Calculated properties

According to r2SCAN+D4, Cd4Zn2SeS3Te2 in C2 has a hole eff. mass (directional harmonic avg.) of 0.282 mₑ and an energy of mixing ΔE_mix (reference states: Cd2ZnS2Te and Cd2ZnSe2Te, both in space group Imm2) of 1.590 meV atom⁻¹.

At the DFT-PBEsol level, KTlH2Br4 in I422 shows a C13 of 10.08 GPa, a C33 of 17.84 GPa, a C44 of 5.96 GPa, a VRH Poisson's ratio of 0.299, a longitudinal sound velocity vl (polycrystalline) of 2.409 km s⁻¹ and a polycrystalline transverse sound velocity of 1.291 km s⁻¹.

At the DFT-PBEsol level, Sc2PBi in P6_3/mmc (pressure: 1.5 GPa) shows a lowest zone-centre optic mode frequency (negative when imaginary) of 53.03 cm⁻¹.

According to mBEEF, In4N3Sb in Pmm2 has a computed E_gap of 0.0 eV.

According to r2SCAN+D4, Ca2SF2 in P-3m1 (+3% shear strain between [0001] and [1-100]) has a lowest zone-centre optic mode frequency (negative when imaginary) of 154.5 cm⁻¹, a one-third of the trace of the high-frequency dielectric tensor of 3.182 and an orientationally averaged refractive index in the long-wavelength limit of 1.784.

According to rVV10, GdFClI in R3m has a heat of formation of -2.9 eV/atom.

At the DFT-r2SCAN level, In2AsN in P4/mmm (pressure: 4 GPa) shows a unit-cell parameter a of 3.677 Å, a unit-cell parameter c of 5.166 Å, a ρ of 7.572 g/cc, a ⟨dNN⟩ of 2.583 Å, a shortest In–neighbor distance in the first coordination shell of 2.583 Å and a longest In–neighbour distance in the first coordination sphere of 2.600 Å.

At the PBEsol+SOC level, BaYB2O6 in R-3 (same cell size and shape as BaScB2O6) shows a computed E_gap of 0.0 eV.

At the PET-OMat-S (machine-learned potential) level, AgIn2PSe2 in I-4m2 shows a lowest zone-centre optic mode frequency (negative when imaginary) of 36.59 cm⁻¹, a mean κ_lat (T = 300 K) of 2.045 W/m·K, a phonon thermal conductivity κph in the plane normal to c at 300 K of 2.434 W/m·K, a c-axis phonon thermal conductivity κph at T = 300 K of 1.268 W/m·K and a lattice thermal conductivity (κxx + κyy + κzz)/3 at 300 K with one isotope per element of 2.054 W/m·K.

According to PET-MAD-S 1.6 (machine-learned potential), TaVIr6Al4 in I4/mmm has a polycrystalline transverse sound velocity of 2.913 km s⁻¹ and an elastic Debye temperature θD of 400.1 K.

According to HISS, LiPd2Au9 in P-3m1 has a lowest zone-centre optic mode frequency (negative when imaginary) of 49.99 cm⁻¹.

At the TM level, MoTi2SiC4 in P3m1 shows a volume of 12 Å³/atom.